Calculated properties

Q: What does r²SCAN give for CaTa2O6 in #12 (T/K = 300)?
A: The median speed (heat carriers along the best direction) is 2.3 km/s and the median lifetime (heat carriers along the best direction) is 8.5 ps.